SrPdAs in P6₃/mmc, Co_Pd, 1 in 8 by r2SCAN meta-GGA (remark: doubtful) -> D(E) averaged from about 0.4 eV below to about 0.4 eV above EF 0.401 states/eV per atom
Ni₂CuAl₂ in R3m, neutral V_Cu, 35-atom cell by DFT (PBEsol) -> D(E) averaged from about 0.4 eV below to about 0.4 eV above EF 0.576 states/eV per atom
AgCu₃Zn₄ in P4/mmm, Au_Cu (site 3 of 3), 1 in 12 by vdW-DF3-opt2 -> D(E) averaged from about 0.4 eV below to about 0.4 eV above EF 0.253 states/eV per atom
Cu₉SbAs₂S₁₂ in I-42m by HSE06 hybrid DFT -> D(E) averaged from about 0.4 eV below to about 0.4 eV above EF 0.005 states/eV per atom
La₂NiN₂ in I4/mmm, neutral Ni_N, 25-atom cell by SG4 -> D(E) averaged from about 0.4 eV below to about 0.4 eV above EF 0.400 states/eV per atom
AgAu₇Sn₈Sb₈ in P1 by DFT (PBEsol) (remark: doubtful) -> D(E) averaged from about 0.4 eV below to about 0.4 eV above EF 0.324 states/eV per atom
Sc4CuC2Sb in P-6m2, neutral Sb-on-Cu antisite, 32-atom cell by HSE06 hybrid DFT -> D(E) averaged from about 0.4 eV below to about 0.4 eV above EF 0.357 states/eV per atom
CaPd₄P₂ in P4₂/mnm, La_Ca, 25% La by HSE06 hybrid DFT -> D(E) averaged from about 0.4 eV below to about 0.4 eV above EF 0.336 states/eV per atom
W2Cr2CN3 in P-6m2 by AM05 -> D(E) averaged from about 0.4 eV below to about 0.4 eV above EF 0.557 states/eV per atom
Ba₃SrAg₄As₂Sb₂ in Cm by DFT (PBEsol) -> D(E) averaged from about 0.4 eV below to about 0.4 eV above EF 0.158 states/eV per atom, formation energy referenced to the P-6m2 phases of Ba₂Ag₂AsSb and Sr₂Ag₂AsSb 2.788 meV per atom
Zr₅Se₅O₃ in Cm by r2SCAN meta-GGA -> D(E) averaged from about 0.4 eV below to about 0.4 eV above EF 0.300 states/eV per atom
Ca₄ZnAl in P4/mmm by HSE06 hybrid DFT -> D(E) averaged from about 0.4 eV below to about 0.4 eV above EF 0.571 states/eV per atom
CaPdAu in C2/m, Cu substituting for Au, 1 in 12 by SOGGA -> D(E) averaged from about 0.4 eV below to about 0.4 eV above EF 0.365 states/eV per atom
MoIr₆Rh in P-6m2, neutral Bᵢ, 24-atom cell by DFT (PBEsol) -> D(E) averaged from about 0.4 eV below to about 0.4 eV above EF 0.957 states/eV per atom
Hf₁₀Ge₇ in P-31m, neutral V_Ge (12-fold site), 34-atom cell by HSE06 hybrid DFT -> D(E) averaged from about 0.4 eV below to about 0.4 eV above EF 0.494 states/eV per atom
Ti3GaC in Cmmm by HSE06 hybrid DFT -> D(E) averaged from about 0.4 eV below to about 0.4 eV above EF 0.453 states/eV per atom
Ta₆VC₇ in R-3m, W_Ta (site 1 of 3), 5.56% W by OFR2 -> D(E) averaged from about 0.4 eV below to about 0.4 eV above EF 0.368 states/eV per atom
YRuSi in P4/nmm, neutral Y_Ru, 24-atom cell by vdW-DF-cx -> D(E) averaged from about 0.4 eV below to about 0.4 eV above EF 0.702 states/eV per atom
ScNiGa₄ in P2₁/m, In_Ga (2-fold site), 1 in 16 by r2SCAN+rVV10+SOC -> D(E) averaged from about 0.4 eV below to about 0.4 eV above EF 0.283 states/eV per atom
Sc₄Rh₂AuCu in R-3m, Ni_Cu, 1 in 4 by HSE06 hybrid DFT -> D(E) averaged from about 0.4 eV below to about 0.4 eV above EF 0.460 states/eV per atom
TaCr₂ in Fd-3m, Bi_Cr, 1 in 16 by DFT (PBEsol) -> D(E) averaged from about 0.4 eV below to about 0.4 eV above EF 0.952 states/eV per atom
ZrPtGa in P63/mmc by r2SCAN+SOC -> D(E) averaged from about 0.4 eV below to about 0.4 eV above EF 0.569 states/eV per atom
Ga₆PSb₅ in Pm, neutral V_Sb (site 2 of 5), 24-atom cell by optB88-vdW -> D(E) averaged from about 0.4 eV below to about 0.4 eV above EF 0.144 states/eV per atom
MgY₈S₄ in C2/m, neutral Cᵢ, 26-atom cell by SG4 -> D(E) averaged from about 0.4 eV below to about 0.4 eV above EF 0.705 states/eV per atom